We ran r²SCAN on HSE06 geometries on N_{O}–Zr_{Hf} in baddeleyite-type hafnium oxide (charge +2, spin 1/2, on the O site with 3 Hf at a mean 2.08 Å, about C1 symmetry, nucleus: O with 1 Zr at 2.07 Å and 2 Hf at 2.08 to 2.15 Å, 2.62 Å from the atom with the most spin) and found that its oxygen-17 quadrupole coupling constant (QCC) is 0.59 MHz and its spin density integrated over the atom's Voronoi cell is 0.035 electrons.